- BiSc3S6 in P21/m: r2SCAN meta-GGA splitting of the top two valence bands 0.07 eV
- HfN2OZr in I4mm: r2SCAN meta-GGA splitting of the top two valence bands 1.33 eV
- AcO6ScTe in P312: r2SCAN meta-GGA splitting of the top two valence bands 0.12 eV
- Cu2GeHgS3Te in Cm: r2SCAN meta-GGA splitting of the top two valence bands 0.01 eV
- BaF6Hg2 in P-31m: r2SCAN meta-GGA splitting of the top two valence bands 0.05 eV
- Ba2BiCa2SbSe in I4mm: r2SCAN+rVV10 splitting of the top two valence bands 0.00 eV
- Nd2S2Te in P-3m1: r2SCAN+rVV10 splitting of the top two valence bands 0.26 eV
- C4H12FeN10S4 in P-1: r2SCAN+rVV10 splitting of the top two valence bands 0.06 eV
- AgAsBr6Fr2 in Fm-3m: r2SCAN+rVV10 splitting of the top two valence bands 0.75 eV
- CrN4Tb2 in P21/m: r2SCAN meta-GGA splitting of the top two valence bands 0.43 eV
- BiCrFO4 in C2/m: r2SCAN meta-GGA splitting of the top two valence bands 0.34 eV
- CaCdSiO4 in Pnma: r2SCAN meta-GGA splitting of the top two valence bands 0.00 eV
- BeCsI4Rb in P21/m: r2SCAN+rVV10 splitting of the top two valence bands 0.01 eV
- Br6HgNa2Pb in R3: r2SCAN+rVV10 splitting of the top two valence bands 0.55 eV
- Ta2O5 (tantalum pentoxide) in Pmmn: r2SCAN meta-GGA splitting of the top two valence bands 0.00 eV
- CaO6Si2Zn in C2/c: r2SCAN meta-GGA splitting of the top two valence bands 0.00 eV